First-principles data

bare (110) face of NiAl, C atom (bonded to 3 H and Si; one of 3 alike) of intact adsorbed SiMe3(OMe), coverage 1.08 per nm² / RPBE ΔSCF on r2SCAN+rVV10 geometries (remark: its lab check passed, but had no case like this; the hole is probably overscreened in this small cell) / C 1s core-level binding energy relative to EF (calibrated against one experimental peak): 284.80 eV
a-Al2O3 with an OH site density of 7.2 sites/nm², reaction O-H* + BCl3 → O-BCl2* + HCl, 1.11 nm² cell / r2SCAN+rVV10 (remark: not checked against measurements; one patch of a glass that a learned potential made; other bonds change too; the slab has a lower form) / ΔE, separated reactants → adsorbed products: -1.71 eV / overall reaction energy, separated reactants to separated products: -1.13 eV / product desorption energy: 0.58 eV
monoclinic hafnium oxide (space group P2_1/c, monoclinic), Tc dopant on a Hf site, net spin 2 μB at charge -1 and 1 μB at charge -2 / HSE (remark: such energies were too low in their lab check) / vertical optical transition energy for electron ionization at q = -2: 1.70 eV
CH3CH(CH3)CH3 on CsCl-structured RuSi(110), mixed Ru/Si termination / r2SCAN+rVV10//rev-vdW-DF2 (remark: the same calculation in rev-vdW-DF2 missed its lab check) / adsorption energy ΔE_ads (exothermic negative): -0.57 eV / formation energy (reference species: CH4(g), H2(g)): 1.59 eV
CH4 adsorbed on the Si-terminated NbSi2(10-12) surface / detailed balance with unit sticking on r2SCAN+rVV10//rev-vdW-DF2 (remark: the same calculation in rev-vdW-DF2 missed its lab check on binding energies) / log10 of the desorption rate constant in s⁻¹ at 200 °C: 11.4 / log10 of the desorption rate constant in s⁻¹ at 300 °C: 11.5 / log10 of the desorption rate constant in s⁻¹ at 400 °C: 11.5
stepped Ru(10-15) with one Ru atom at a depth of 2.3 Å replaced by Br / BEEF-vdW on rescaled rev-vdW-DF2 geometries (remark: the same calculation in rev-vdW-DF2 missed its lab check on pure metals; metastable, as the impurity lies over 1 eV lower away from the site) / ΔE for host + HBr(g) → host with Br replacing one Ru + ½ H2(g) + Ru(s): 4.09 eV / ΔE_seg (this site minus the equivalent site at 3.9 Å depth): -0.19 eV
amorphous In-Ga oxide (In:Ga = 1:1), In atom (bonded to 5 O; 2.92 Å from the defect) at an O vacancy (charge 0; the missing O was bonded to 1 In and 2 Ga; nearest metals Ga at 1.7 Å, Ga at 1.7 Å, In at 2.5 Å, In at 2.9 Å and Ga at 3.2 Å) / LAK on r2SCAN geometries (remark: such values missed their lab check, which had only other elements; a learned potential made the glass) / quadrupole coupling constant C_Q of ¹¹⁵In: -213 MHz
IGZO (space group P2/m, monoclinic), N interstitial defect, Ga and Zn ordered in rows, charge +1, spin 1, about Cs symmetry, nucleus: In with 5 O at 2.09 to 2.26 Å and 1 N at 2.26 Å, 2.26 Å from the atom with the most spin, mean of 2 alike / PBEsol on HSE06 geometries (remark: this charge is never the stable one; the isotropic part lacks core polarization) / Fermi contact hyperfine parameter a of ¹¹⁵In: 110 MHz / b(¹¹⁵In) (A∥ = a + 2b): 12.7 MHz
zinc blende Ge0.5Si0.5, N interstitial defect, ordered model, charge -1 / PBEsol (partly with r2SCAN force constants) + T-matrix (remark: not checked against measurements; from a small supercell, whose images affect the defect strongly; the real, disordered material conducts heat much less well) / phonon frequency at the scattering resonance: 1.9 THz
silicon (100)-(2×1) with a single hydrogen on each dimer atom, etch step (*Ge)2(*SiH)SiF + HF(g) → (*Ge)2SiF2 + *SiH2 (HF breaking the Si-Si dimer bond; Ge in place of two of the site's Si neighbours), 1.18 nm² cell / transition-state theory on ωB97M-V//r2SCAN+rVV10 with a CCSD(T) cluster correction (remark: r2SCAN+rVV10 missed its lab check on barriers) / log10 of the pseudo-first-order rate constant in s⁻¹ per free site, from the gas at 1 Torr and 25 °C: -20.2 / log10 of the pseudo-first-order rate constant in s⁻¹ per free site, from the gas at 1 Torr and 250 °C: -10.1 / log10 of the pseudo-first-order rate constant in s⁻¹ per free site, from the gas at 1 Torr and 600 °C: -4.7 / log10 of the unimolecular rate constant in s⁻¹ at 25 °C, adsorbed state to transition state: -15.8 / log10 of the unimolecular rate constant in s⁻¹ at 250 °C, adsorbed state to transition state: -3.7 / log10 of the unimolecular rate constant in s⁻¹ at 600 °C, adsorbed state to transition state: 2.8
non-crystalline Ga-Zn oxide of metal composition Ga:Zn = 1:5, O atom (bonded to 4 Zn; 2.94 Å from the defect) at an O vacancy holding one H (charge +1; as H on metal; the missing O was bonded to 4 Zn; nearest metals Zn at 1.7 Å, Zn at 2.1 Å, Zn at 2.8 Å, Zn at 3.2 Å and Zn at 3.6 Å) / r²SCAN (remark: not checked against measurements; a learned potential made the glass; includes a lasting rearrangement of the glass; without the cell's charged background, about 0.2 eV higher per unit of positive charge; with the core hole its sign may differ) / initial-state O 1s core-level binding energy shift relative to the O average in the defect-free film: 0.08 eV / ΔEB(O 1s, initial state) with respect to the same site in the defect-free cell: 0.26 eV
asymmetric Σ9 [1-10] tilt boundary in face-centred cubic rhodium with boundary plane (552) in one grain and (-1-12) in the other / GGA-PBEsol (remark: the same calculation in r2SCAN missed its lab check) / interfacial energy of the grain boundary: 1.458 J/m^2
Mg + Te system (two neutral atoms in free space), lowest electronic state found, relative to the separate atoms / scalar-relativistic MP2 (remark: not checked against measurements) / energy relative to the separated atoms at R = 2 Å: 0.121 eV / energy relative to the separated atoms at R = 2.2 Å: -1.258 eV / energy relative to the separated atoms at R = 2.4 Å: -1.647 eV
SiF2 on Si-terminated MnP-type RhSi(011), axes b < a < c / detailed balance with unit sticking on RPBE//rev-vdW-DF2 (remark: the same calculation in rev-vdW-DF2 missed its lab check on binding energies) / log10 of the desorption rate constant in s⁻¹ at 200 °C: -2.7 / log10 of the desorption rate constant in s⁻¹ at 300 °C: 0.7 / log10 of the desorption rate constant in s⁻¹ at 400 °C: 3.0
dissociative (e,2e) reaction of gas-phase NHCl2 leading to neutral NHCl and the Cl⁺ ion / ωB97M-V//ωB97X-D3(BJ) (remark: not checked against measurements) / reaction threshold energy from thermochemistry at 0 K: 15.01 eV
bare Mo(110) slab, surface Mo atom (bonded to 10 Mo, and to Cl and Ti of the adsorbate; 0.1 Å below the adsorbate-free surface's top heavy atom; one of 2 alike) beside intact adsorbed TiCl4, coverage 0.89 per nm² / PBEsol ΔSCF on r2SCAN+rVV10 geometries (remark: its lab check passed, but had no case like this; partly dissociated, with a bond stretched by over 18%; at best metastable, as a reacted form is lower) / Mo 3d5/2 core-level binding energy relative to EF (calibrated against one experimental peak): 227.55 eV / Mo 3d5/2 CLS relative to the substrate component: -0.35 eV
aqueous-phase scission of the indium–nitrogen bond in In(OH)2(H2O)-NH2 (a molecular model for InN) by HCl, 3 further explicit waters, etchant at 1 mol/L, its parts already together, a path on which the metal first binds the new group / r2SCAN-D4/SMD//B3LYP-D4 (remark: this method missed its lab check; the change with temperature is unreliable; the metal has fewer neighbors than in many solids, so may react far more easily than its film; the metal may hold too few waters; ωB97M-V's barriers on metals are below measured ones) / log10 of the Eyring rate constant per bond (s⁻¹) at 80 °C and 1 M preassociated etchant: 5.8
Zn(iPr-amd)(C2H5) adsorbed on Co(0001), iPr-amd: N,N'-diisopropylacetamidinate / rev-vdW-DF2 (remark: this method missed its lab check) / adsorption energy ΔE_ads (exothermic negative): -2.22 eV / formation energy relative to Zn(s), CH4(g), NH3(g) and H2(g): 6.53 eV
ordered In0.125Al0.875N (space group Cm, monoclinic), Ni interstitial defect, an ordered alloy, with chemical potentials relative to the elements of -0.6 eV for Ni / r2SCAN with HSE06 band edges (remark: a lower state may be missing; an unsure finite-size correction; not checked against measurements) / defect formation energy ΔHD,q (q = +4, EF = EV): 1.08 eV / defect formation energy ΔHD,q (q = +3, EF = EV): 0.66 eV
beta-Ga2O3 (space group C2/m), F on O's site next to a vacancy of Ga, in its lowest form at each charge / HSE (remark: the supercell may bias an open shell's anisotropy; not checked against measurements) / rate of change of formation energy with (001) in-plane biaxial tensile strain at charge 0: 87 meV/% / strain derivative of the defect formation energy under uniaxial tension along [100], charge state 0: -25 meV/%
aqueous [In(NH2OH)2(H2O)4]³⁺, octahedral, singlet, ligand bound by 2 O on N, protonated at amine N ×2; ligand, in any protonation state: hydroxylamine / B3LYP-D4/C-PCM with no outer waters / harmonic wavenumber of the highest-frequency mode: 3802 1/cm
amorphous In2O3, In atom (bonded to 6 O; to 5 O without the defect; 3.79 Å from the defect) at interstitial H (charge -1; as a hydroxyl; nearest metals In at 2.3 Å, In at 2.6 Å, In at 2.7 Å, In at 2.8 Å and In at 3.0 Å) / r²SCAN (remark: not checked against measurements; a learned potential made the glass; it may ionize in a larger cell; metals trap two of the electrons, and in HSE06 such forms are almost never as stable as charge +1; includes a lasting rearrangement of the glass; without the cell's charged background, about 0.2 eV higher per unit of positive charge; with the core hole its sign may differ) / initial-state In 1s core-level binding energy shift relative to the In average in the defect-free film: -0.04 eV / ΔEB(In 1s, initial state) with respect to the same site in the defect-free cell: -0.13 eV
an extra Rh atom in amorphous Ru50Ti50, relaxed from the largest voids, mean over sites / PBEsol on r2SCAN geometries (remark: the same calculation in r2SCAN missed its lab check; a learned potential made the glass; single hops understate the barrier to diffusion) / migration barrier of the lowest-energy single hop, relative to its starting site: 1.32 eV
hydroxylated hexagonal La2O3(0001), with 10.0 OH per nm², reaction O-H* + ZrCp(NMe2)3 → O-Zr(C5H5)(NMe2)2* + HNMe2 (first ligand exchange), 1.20 nm² cell / HSE06-D3(BJ)//r2SCAN+rVV10 (remark: not checked against measurements) / reactant adsorption energy (negative if bound): -1.65 eV / reaction energy ΔE, separated reactants → separated products: -1.64 eV / energy change from the separated reactants to the separated products, at the energetically preferred site found: -2.20 eV / reaction energy excluding product desorption (separated reactants to adsorbed products): -2.22 eV / E_des of the gaseous product: 0.58 eV